## Pt₃V₂Se₈ (No. 55)
r2SCAN results
volume: 22 Å³ per atom

## W₂Mn₃Fe (No. 194)
r2SCAN results
electrons per atom (filled shells, W 5d): 5.1
band centre from the Fermi level (filled shells, W 5d): -2.63 eV
electrons per atom (filled shells, Mn 3d): 5.7
band centre from the Fermi level (filled shells, Mn 3d): -2.95 eV
electrons per atom (filled shells, Fe 3d): 6.8
band centre from the Fermi level (filled shells, Fe 3d): -2.42 eV

## PuPt2GeH (Cmcm)
r2SCAN results
sizes of spin moments (with spin-orbit coupling, Pu): 4.59 μB

## LaPt2CuGa2 (Cmmm)
r2SCAN results
nearest neighbours (Cu–Ga): 2.49 Å
nearest neighbours (Pt–Ga): 2.59 Å
nearest neighbours (La–Ga): 3.20 Å

## Sr₂Pd₈P (No. 38)
r2SCAN results
absorption of a small sphere in water (400 to 700 nm): 19 μm²/μm³
absorption of a small sphere in water (700 to 1350 nm): 5.1 μm²/μm³

## MgNiP (No. 189)
r2SCAN results
absorption of a small sphere in water (400 to 700 nm): 13 μm²/μm³
absorption of a small sphere in water (700 to 1350 nm): 13 μm²/μm³

## LaFe₅Ga₇ (No. 44)
r2SCAN results
resistivity times mean free path along worst axis: 22.9 ×10⁻¹⁶ Ω m²
spin polarisation of current: 50 %

## ScHf₃Ti₂ (No. 189)
r2SCAN results
mean interband ε2 from 800 to 2500 nm: 40

## NbNi8Pt3 (P3m1)
r2SCAN with spin–orbit coupling results
magnetic anisotropy constant: 1.41 MJ/m³
magnetic anisotropy energy: 0.16 meV per magnetic atom
magnetic anisotropy field: 9.5 T
magnetic hardness parameter: 3.58
bound on the energy product: 27 kJ/m³
spin magnetisation: 0.37 T

## Cs2Cu3SnF12 (R-3m)
r2SCAN+U results
nearest neighbours (Cu–F): 1.90 Å
nearest neighbours (Sn–F): 1.98 Å
nearest neighbours (Cs–F): 3.10 Å

## KIn(BF4)2 (P-3)
r2SCAN results
distance to the next valence band: 2.42 eV

## Ca₂FeNi₃Ge₄ (No. 115)
r2SCAN results
resistivity times mean free path along worst axis: 52.6 ×10⁻¹⁶ Ω m²

## CsYbBr₃ (No. 221)
r2SCAN+rVV10 shifted to the HSE06 gap results
refractive index at long wavelengths: 1.76
electronic permittivity: 3.08
refractive index at 589 nm: 1.80
Abbe number: 19
onset of direct absorption at 1 per μm: 3.34 eV
calculated onset above band gap: 0.35 eV

## Ag₂V₃SbS₆ (No. 38)
HSE06 results
calculated band gap: 0.0 eV

## Co6Ga5 (C2/m)
r2SCAN results
electrons per atom (filled shells, Co 3d): 7.8
band centre from the Fermi level (filled shells, Co 3d): -2.43 eV
electrons per atom (filled shells, Ga 4s): 1.2
band centre from the Fermi level (filled shells, Ga 4s): -7.09 eV
electrons per atom (filled shells, Ga 4p): 2.4
band centre from the Fermi level (filled shells, Ga 4p): -4.12 eV

## Ba₃Sr₃Sb₂P₄ (No. 189)
r2SCAN+rVV10 results
distance to the next valence band: 0.00 eV